surface reaction BHF₂_ads → BHF_ads + F_ads on single-crystal Mo(321)
functional: harmonic transition-state theory on optB88-vdW//rev-vdW-DF2
remark: the same calculation in rev-vdW-DF2 missed its lab check on barriers
decadic logarithm of the forward rate coefficient in s⁻¹ at 200 °C: 11.4
decadic logarithm of the forward rate coefficient in s⁻¹ at 300 °C: 11.6
decadic logarithm of the forward rate coefficient in s⁻¹ at 400 °C: 11.8
log10 kb (s⁻¹ per site, unit coverages) at 300 °C: 3.3
log10 of the reactive uptake coefficient per gas-surface collision at T = 300 °C: 0.0

the reaction Ru(C2H5)Cp(CO)2* → Ru(cyclo[CCHCHCHCH])(C2H5)(CO)2* + H* on Ru(0001) precovered with 3.8 NH per nm², 1.59 nm² cell
functional: harmonic transition-state theory on RPBE//rev-vdW-DF2
remark: the barrier may be too high, as the path starts above the reactants' lowest state; may be too fast, as any rise to the separated fragments isn't counted; the reactant is unbound in this method, so this means little
decadic logarithm of the forward rate coefficient in s⁻¹ at 200 °C: 8.3
decadic logarithm of the forward rate coefficient in s⁻¹ at 300 °C: 9.1
decadic logarithm of the forward rate coefficient in s⁻¹ at 400 °C: 9.7

reaction of adsorbed HF with adsorbed O to form adsorbed OH and adsorbed F on rhodium (111)
functional: harmonic transition-state theory on optB88-vdW//rev-vdW-DF2
remark: the same calculation in rev-vdW-DF2 missed its lab check on barriers; a lower minimum lies just before the saddle
log₁₀(k1/s⁻¹), forward step, per site with θ = 1 for each adsorbed reactant, T = 200 °C: 10.7
log₁₀(k1/s⁻¹), forward step, per site with θ = 1 for each adsorbed reactant, T = 300 °C: 10.9
log₁₀(k1/s⁻¹), forward step, per site with θ = 1 for each adsorbed reactant, T = 400 °C: 10.9